DFT results

* clean (101) surface of anatase TiO2, reaction Ti* + CH3OH(g) → Ti(OCH3)* + H* (on O) at a top Ti atom (originally bonded to 5 O), surface unit cell of 1.55 nm²: HSE06-D3(BJ)//r2SCAN+rVV10 (remark: not checked against measurements) energy change on ligand uptake -0.94 eV
* two-atom system of uncharged I and Au in free space, spin-polarized (unrestricted), lowest state found: scalar-relativistic Hartree-Fock (remark: unlike r2SCAN's) net number of unpaired electrons at 0.7 Å 2, net number of unpaired electrons at 0.9 Å 2
* glassy InGaZnO4, In atom (bonded to 5 O; to 6 O without the defect; 2.37 Å from the defect) at an O vacancy (charge +2; the missing O was bonded to 2 In and 2 Zn; nearest metals Zn at 2.2 Å, In at 2.3 Å, In at 2.4 Å, Zn at 2.5 Å and Zn at 3.4 Å): LAK on r2SCAN geometries (remark: such values missed their lab check, which had only other elements; a learned potential made the glass) ¹¹⁵In quadrupolar coupling constant C_Q -158 MHz
* amorphous SiO2 with 4.1 OH per nm², Si2Cl6 adsorbed on a full inhibitor layer of (dimethylamino)trimethylsilane (bound by SiMe3(NMe2) + H* → SiC3H9* + C2H7N; 2.8 per nm²), less one molecule per cell,, 1.45 nm² cell: r2SCAN+rVV10 (remark: not checked against measurements; one patch of a glass that a learned potential made; the slab has a lower form) adsorption energy of the intact molecule, negative when bound -0.57 eV
* elementary step CH3C(O)CHCCHC* + * → CH2C(O)CHCCHC* + H* on Ir(111): r2SCAN+rVV10//rev-vdW-DF2 (remark: the same calculation in rev-vdW-DF2 missed its lab check) Ea from the adsorbed reactant 0.67 eV
* cluster of 5 Ti atoms on the bare TiC(100) surface, most stable flat-lying geometry: r2SCAN+rVV10 shortest Ti-Ti distance in the cluster 2.59 angstrom, distance to the nearest surface C atom 2.08 angstrom, net Bader charge of the cluster 3.63 e, Σm_Hirshfeld over the cluster atoms (spin only) 2.2 Bohr magnetons, cluster–substrate binding energy excluding the relaxation of the detached cluster (positive = bound) 13.63 eV
* OH-terminated amorphous Al2O3 (7.2 OH nm⁻²), reaction Mo(C6H6)2 → Mo(C6H6)* + C6H6 at a full inhibitor layer of acetylacetone (enol) (bound by Hacac + OH* → C5H7O2* + H2O; 3.6 per nm²), 1.11 nm² surface unit cell: r2SCAN+rVV10 (remark: not checked against measurements; a higher saddle may lie on the way; from a constrained structure, not a true saddle; one patch of a glass that a learned potential made; the slab has a lower form) energy barrier with respect to the adsorbed state 4.73 eV
* amorphous Si3N4 with 4.3 NH2 and 4.3 NH per nm², tricarbonyl(trimethylenemethane)ruthenium adsorbed on a full inhibitor layer of butyltrihydroxysilane (bound by Si(nBu)(OH)3 + NH2* → SiC4H11O3* + NH3; 3.4 per nm²), less one molecule per cell,, 1.16 nm² cell: optB88-vdW//r2SCAN+rVV10 (remark: not checked against measurements; one patch of a glass that a learned potential made; the reference layer relaxed to a lower form; the slab has a lower form) adsorption energy of the intact molecule, negative when bound -0.95 eV
* Ta(NH2)F5(a) + H(a) → Ta(NH2)F4(a) + HF(a) on an ε-TaN(10-11) slab terminated by N atoms: harmonic transition-state theory on RPBE//rev-vdW-DF2 (remark: a bond is so stretched that an adsorbate may be little more than its pieces; freeing the products takes more than this barrier; the barrier may be far too high, as the path may not begin at the reactant's lowest pose; the path may not begin at the reactant's pose; only an estimate, as no saddle converged; a reactant or product has no intact minimum) log10(kf/s⁻¹) at 200 °C, per site at unit coverages 0.0, log10(kf/s⁻¹) at 300 °C, per site at unit coverages 2.2, log10(kf/s⁻¹) at 400 °C, per site at unit coverages 3.8
* LiCo6Ge6 in P6/mmm, crystal structure from r2SCAN: PBEsol + Boltzmann transport with a constant mean free path (remark: not checked against measurements) transverse Lorentz-force magnetoresistance Δρ/ρ (mean over three axes, B × MFP = 100 T nm) 2.4 %, transverse Lorentz-force magnetoresistance Δρ/ρ (mean over three axes, B × MFP = 1000 T nm) 44 %, orbital magnetoresistance with field parallel to current (average of three axes, B times mean free path = 100 T nm) 1.6 %, orbital magnetoresistance with field parallel to current (average of three axes, B times mean free path = 1000 T nm) 26 %
* In-Ga-Zn oxide (amorphous, 1:3:6 metal atomic ratio), O atom (bonded to 2 In and 1 Zn at 1.90 to 2.08 Å), non-defective cell, melt-quench realization 1: r2SCAN with semicore states (remark: such values missed their lab check; a learned potential made the glass; the sign means little, as η is near 1) ¹⁷O NMR quadrupolar coupling parameter C_Q 4.58 MHz
* bond scission of adsorbed Si3H8 that gives SiH3SiH2* and SiH3* on Si-terminated MoSi2(112) with the tetragonal crystal structure: RPBE//rev-vdW-DF2 (remark: the reactant is unbound in this method, so this means little) Ea from the adsorbed reactant 0.76 eV
* two-atom system of uncharged Ge and As in free space, lowest electronic state found, head-on collision, vs. center-of-mass energy: scalar-relativistic PBE0 (remark: not checked against measurements) distance of closest approach r0 at E = 1000 eV 0.588 angstrom, distance of closest approach r0 at E = 3000 eV 0.4094 angstrom
* wurtzite-type Al0.67Sc0.33N with lanthanum substituted on 2.08% of the cation sites, fully relaxed, single Al31Sc16LaN48 SQS, single domain: DFT-LDA (remark: not checked against measurements) stiffness coefficient C11 296 GPa, stiffness coefficient C12 154 GPa, stiffness coefficient C13 139 GPa, stiffness coefficient C33 194 GPa, stiffness coefficient C44 96 GPa
* gaseous GaCl2(NC4H8), name: dichloro(pyrrolidino)gallium: PBE0-D3(BJ)//ωB97X-D3(BJ) (remark: not checked against measurements) ionization energy (adiabatic) 7.89 eV, adiabatic electron affinity Eea 1.23 eV, vertical photodetachment energy of the anion 2.31 eV
* 2×1-reconstructed Si(100) with each dimer atom terminated by one H, reaction Si-H* + MoO2Cl2 → Si-MoO2Cl* + HCl (ligand exchange on a hydrogen-ended surface), surface cell area 1.18 nm²: transition-state theory on rev-vdW-DF2//r2SCAN+rVV10 (remark: not checked against measurements) log10(rate/s⁻¹) per free site from the gas at 1 Torr, 100 °C -10.6, log10(rate/s⁻¹) per free site from the gas at 1 Torr, 200 °C -8.1, log10(rate/s⁻¹) per free site from the gas at 1 Torr, 300 °C -6.5, log10(rate/s⁻¹) per free site from the gas at 1 Torr, 400 °C -5.3, log10(k/s⁻¹) from the adsorbed state at 100 °C -3.2, log10(k/s⁻¹) from the adsorbed state at 200 °C 0.2